Simulation summary

Ru(acac)3(ads) → Ru(CH₃C(O)CHC(CH₂)O)(acac)2(ads) + H(ads) on Si-precovered Ru(101̄5) (5.9 Si/nm²), 1.69 nm² cell, acac: acetylacetonate by harmonic transition-state theory on optB88-vdW//rev-vdW-DF2 (remark: the same calculation in rev-vdW-DF2 missed its lab check on clean surfaces' barriers; may be too fast, as any rise to the separated fragments isn't counted) => lg(k_fwd/s⁻¹) at 200 °C 10.9, lg(k_fwd/s⁻¹) at 300 °C 11.4, lg(k_fwd/s⁻¹) at 400 °C 11.8, log₁₀ of the surface reaction probability per collision from the gas phase at 300 °C 0.0
*CH₃CH₂I → *CH₂CH₂I + *H on PF₃*-precovered Rh(111), 3.0 PF₃* nm⁻², surface cell area 1.01 nm² by harmonic transition-state theory on r2SCAN+rVV10//rev-vdW-DF2 (remark: the same calculation in rev-vdW-DF2 missed its lab check on clean surfaces' barriers; the slab's lower magnetic state isn't used; further bonds break past the saddle) => lg(k_fwd/s⁻¹) at 200 °C 4.9, lg(k_fwd/s⁻¹) at 300 °C 6.2, lg(k_fwd/s⁻¹) at 400 °C 7.2
NH* dissociation into H* and N* on Ir(211) with 9.1 preadsorbed NH per nm², surface cell area 1.09 nm² by harmonic transition-state theory on r2SCAN+rVV10//rev-vdW-DF2 (remark: the same calculation in rev-vdW-DF2 missed its lab check on clean surfaces' barriers; the barrier may be too high, as the path starts above the reactants' lowest state; the layer rearranges into a higher form than its reference, and a lower one may exist) => lg(k_fwd/s⁻¹) at 200 °C 2.0, lg(k_fwd/s⁻¹) at 300 °C 4.0, lg(k_fwd/s⁻¹) at 400 °C 5.5